Simulation summary

Q: What does HSE06 give for normal spinel magnesium gallate?
A: The theoretical smallest valence-to-conduction band separation at the same k-point is 5.14 eV and the theoretical energy gap including spin-orbit interaction is 5.13 eV.

Task: estimate the r2SCAN result for orthorhombic perovskite yttrium indium oxide.
Answer: valence-band separation E<sub>v1</sub> − E<sub>v2</sub> 0.08 eV

Q: What does r2SCAN+rVV10 give for Cs<sub>3</sub>LaU<sub>2</sub>Se<sub>9</sub> (space group P-3m1, trigonal)?
A: The avg. Bader charge (Cs) is 0.81 e, the avg. Bader charge (La) is 1.83 e, the avg. Bader charge (U) is 1.99 e and the avg. Bader charge (Se) is -0.92 e.

Q: What does r2SCAN+rVV10 give for Cs2AgSbBr6 double perovskite (space group Fm-3m)?
A: The m<sub>e</sub>* is 0.28 m_0.

Task: estimate the r2SCAN result for Nb<sub>6</sub>O (space group C2/m, monoclinic).
Answer: minimum niobium–oxygen bond distance d<sub>min</sub> 2.07 Å

Q: What does r2SCAN give for Hf<sub>5</sub>ZrN<sub>6</sub> (space group C2/m, monoclinic)?
A: The electric field gradient V<sub>zz</sub> at Zr is -0.32 ×10²¹ V/m², the EFG asymmetry (Zr) is 0.09, the Zr NQCC (absolute value) is 1.34 MHz and the frequency of the uppermost Zr NQR line is 0.402 MHz.

Task: estimate the r2SCAN result for CaAuZn11 (space group C2/m).
Answer: Fermi-level density of states 0.34 per eV per atom

Q: What does r2SCAN+rVV10 give for Cs<sub>2</sub>PbCl<sub>4</sub> (space group I4/mmm, tetragonal)?
A: The electric field gradient V<sub>zz</sub> at Cs is -3.38 ×10²¹ V/m², the EFG asymmetry (Cs) is 0.00, the Cs NQCC (absolute value) is 0.280 MHz, the frequency of the uppermost Cs NQR line is 0.060 MHz, the electric field gradient V<sub>zz</sub> at Pb is -4.63 ×10²¹ V/m² and the EFG asymmetry (Pb) is 0.00.